Within r2SCAN+U, rhombohedral FeTi3Sb2P6O24 in #146 is found to have an EFG tensor eigenvalue V_zz for Fe of -15.7 ×10²¹ V/m² and an EFG asymmetry (Fe) of 0.00.
Within r2SCAN, tetragonal Ga2PtRu in #123 is found to have an EFG tensor eigenvalue V_zz for Ru of 3.14 ×10²¹ V/m², an EFG asymmetry (Ru) of 0.00, a size of the Ru NMR quadrupolar coupling C_Q of 35.0 MHz, a highest nuclear quadrupole resonance frequency of ruthenium of 10.5 MHz, an EFG tensor eigenvalue V_zz for Ga of 3.23 ×10²¹ V/m² and an EFG asymmetry (Ga) of 0.24.
Within r2SCAN+rVV10, tetragonal Bi2CuSr in #139 is found to have an EFG tensor eigenvalue V_zz for Sr of -0.09 ×10²¹ V/m², an EFG asymmetry (Sr) of 0.00, a size of the Sr NMR quadrupolar coupling C_Q of 0.659 MHz, a highest nuclear quadrupole resonance frequency of strontium of 0.110 MHz, an EFG tensor eigenvalue V_zz for Cu of -0.07 ×10²¹ V/m² and an EFG asymmetry (Cu) of 0.00.
ScV6Ga6 in Immm was studied in r2SCAN, where its EFG tensor eigenvalue V_zz for Sc equals 1.21 ×10²¹ V/m², its EFG asymmetry (Sc) equals 0.47, its size of the Sc NMR quadrupolar coupling C_Q equals 6.43 MHz and its highest nuclear quadrupole resonance frequency of scandium equals 1.35 MHz.
Within r2SCAN, tetragonal SnSc2YB in #123 is found to have an EFG tensor eigenvalue V_zz for Sn of 6.18 ×10²¹ V/m², an EFG asymmetry (Sn) of 0.00, an EFG tensor eigenvalue V_zz for B of 0.17 ×10²¹ V/m², an EFG asymmetry (B) of 0.00, a size of the B NMR quadrupolar coupling C_Q of 0.169 MHz and a highest nuclear quadrupole resonance frequency of boron of 0.085 MHz.
Within r2SCAN, triclinic Mo4SrBa3O16 in #1 is found to have an EFG tensor eigenvalue V_zz for Sr of -2.38 ×10²¹ V/m², an EFG asymmetry (Sr) of 0.19, a size of the Sr NMR quadrupolar coupling C_Q of 17.6 MHz and a highest nuclear quadrupole resonance frequency of strontium of 2.92 MHz.
Within r2SCAN, cubic Rb2B12H12 (rubidium closo-dodecaborate) in #202 is found to have an EFG tensor eigenvalue V_zz for Rb of 0.00 ×10²¹ V/m², an EFG tensor eigenvalue V_zz for B of -0.72 ×10²¹ V/m², an EFG asymmetry (B) of 0.06, a size of the B NMR quadrupolar coupling C_Q of 0.706 MHz, a highest nuclear quadrupole resonance frequency of boron of 0.353 MHz and an EFG tensor eigenvalue V_zz for H of 1.97 ×10²¹ V/m².
cubic BiNi6Sc12 in #204 was studied in r2SCAN, where its EFG tensor eigenvalue V_zz for Sc equals -2.32 ×10²¹ V/m², its EFG asymmetry (Sc) equals 0.66, its size of the Sc NMR quadrupolar coupling C_Q equals 12.4 MHz, its highest nuclear quadrupole resonance frequency of scandium equals 2.53 MHz, its EFG tensor eigenvalue V_zz for Ni equals -8.69 ×10²¹ V/m² and its EFG asymmetry (Ni) equals 0.88.
tetragonal Ir2ZrCa in #123 was studied in r2SCAN, where its EFG tensor eigenvalue V_zz for Ca equals -2.19 ×10²¹ V/m², its EFG asymmetry (Ca) equals 0.00, its size of the Ca NMR quadrupolar coupling C_Q equals 2.16 MHz, its highest nuclear quadrupole resonance frequency of calcium equals 0.464 MHz, its EFG tensor eigenvalue V_zz for Zr equals -0.92 ×10²¹ V/m² and its EFG asymmetry (Zr) equals 0.00.
Within r2SCAN+rVV10, Cs2CeCl4F2 in C2/m is found to have an EFG tensor eigenvalue V_zz for Cs of 4.62 ×10²¹ V/m², an EFG asymmetry (Cs) of 0.51, a size of the Cs NMR quadrupolar coupling C_Q of 0.383 MHz, a highest nuclear quadrupole resonance frequency of cesium of 0.080 MHz, an EFG tensor eigenvalue V_zz for Ce of -19.5 ×10²¹ V/m² and an EFG asymmetry (Ce) of 0.13.
Within r2SCAN+rVV10, hexagonal Bi3Ba10Sb3 in #189 is found to have an EFG tensor eigenvalue V_zz for Bi of 17.5 ×10²¹ V/m², an EFG asymmetry (Bi) of 0.36, a size of the Bi NMR quadrupolar coupling C_Q of 179 MHz, a highest nuclear quadrupole resonance frequency of bismuth of 29.5 MHz, an EFG tensor eigenvalue V_zz for Sb of 7.48 ×10²¹ V/m² and an EFG asymmetry (Sb) of 0.31.
orthorhombic Pu3YRb4O12 in #71 was studied in r2SCAN+U, where its EFG tensor eigenvalue V_zz for Rb equals -1.56 ×10²¹ V/m², its EFG asymmetry (Rb) equals 0.77, its size of the Rb NMR quadrupolar coupling C_Q equals 5.05 MHz, its highest nuclear quadrupole resonance frequency of rubidium equals 2.76 MHz, its EFG tensor eigenvalue V_zz for Y equals -2.94 ×10²¹ V/m² and its EFG asymmetry (Y) equals 0.26.
trigonal ScCaNaBr6 in #163 was studied in r2SCAN+rVV10, where its EFG tensor eigenvalue V_zz for Na equals -0.01 ×10²¹ V/m², its EFG asymmetry (Na) equals 0.00, its size of the Na NMR quadrupolar coupling C_Q equals 0.025 MHz, its highest nuclear quadrupole resonance frequency of sodium equals 0.013 MHz, its EFG tensor eigenvalue V_zz for Ca equals 0.60 ×10²¹ V/m² and its EFG asymmetry (Ca) equals 0.00.
Within r2SCAN+rVV10, monoclinic RhRuSb6 in #12 is found to have an EFG tensor eigenvalue V_zz for Ru of 3.82 ×10²¹ V/m², an EFG asymmetry (Ru) of 0.13, a size of the Ru NMR quadrupolar coupling C_Q of 42.5 MHz, a highest nuclear quadrupole resonance frequency of ruthenium of 12.7 MHz, an EFG tensor eigenvalue V_zz for Rh of 2.06 ×10²¹ V/m² and an EFG asymmetry (Rh) of 0.24.
Within r2SCAN+rVV10, orthorhombic Cr2Te2BrCl in #25 is found to have an EFG tensor eigenvalue V_zz for Br of -20.1 ×10²¹ V/m², an EFG asymmetry (Br) of 0.15, a size of the Br NMR quadrupolar coupling C_Q of 150 MHz, a highest nuclear quadrupole resonance frequency of bromine of 75.3 MHz, an EFG tensor eigenvalue V_zz for Cl of -9.04 ×10²¹ V/m² and an EFG asymmetry (Cl) of 0.60.
Within r2SCAN, tetragonal AlZnIr2Fe2Hf2 in #115 is found to have an EFG tensor eigenvalue V_zz for Al of -0.26 ×10²¹ V/m², an EFG asymmetry (Al) of 0.00, a size of the Al NMR quadrupolar coupling C_Q of 0.925 MHz and a highest nuclear quadrupole resonance frequency of aluminum of 0.277 MHz.